{"compound": "a Si dangling bond (backed by three N) near the interface of Si3N4 on the polar faces of Al0.25Ga0.75N", "system": "1.0 Å into the amorphous Si3N4 from interface 2, the N face, (000-1), of Al0.25Ga0.75N against Si3N4, total charge 0, reaction: Si-H + H′2 → Si-H′ + HH′", "method": "HSE06 hybrid DFT", "remark": "one path at one site in one model; not checked against measurements", "forward activation energy [eV]": 1.79, "back-reaction barrier, E_b,rev [eV]": 2.46, "energy of reaction (final minus initial state) [eV]": -0.67}
{"compound": "Mo3Si (trimolybdenum silicide)", "space_group": "Pm-3n, No. 223", "system": "K-on-Si substitution (KSi)", "method": "PBEsol on r2SCAN geometries", "remark": "not checked against measurements", "solution energy of K relative to bulk K and bulk Si [eV]": 8.92}
{"compound": "amorphous InGaZnO_x (In/Ga/Zn molar ratio 1/4/1)", "system": "Ga atom (bonded to 4 O; 3.58 Å from the defect) (the higher in coupling of 2 such) at an O vacancy (charge +2; the missing O was bonded to 2 Ga and 2 Zn; nearest metals Ga at 2.0 Å, Zn at 2.4 Å, Ga at 2.8 Å, Zn at 2.9 Å and Zn at 3.3 Å)", "method": "r2SCAN meta-GGA", "remark": "such values missed their lab check; a learned potential made the glass", "⁷¹Ga NMR quadrupolar coupling parameter C_Q [MHz]": 33.4, "quadrupolar asymmetry parameter η_Q": 0.71}
{"compound": "hydroxylated α-cristobalite SiO2(101) (single silanols, 4.9 OH/nm²)", "system": "band of the antisymmetric deformation of CH3 bonded to In (4 modes per cell) at the reacting site after the step Hf-O-H* + InMe3 → Hf-O-InMe2* + CH4 (earlier: HfCl4 binds at O-H and loses Cl as HCl, then H2O replaces the grafted group's Cl with OH, releasing HCl (three times)), cell area 1.6 nm²", "method": "r2SCAN+rVV10", "remark": "such values missed their lab check in r2SCAN+rVV10; the product may have lower forms", "position of the band's lowest-lying mode in the harmonic approximation [cm^-1]": 1437, "harmonic vibrational frequency of the band's highest mode [cm^-1]": 1450}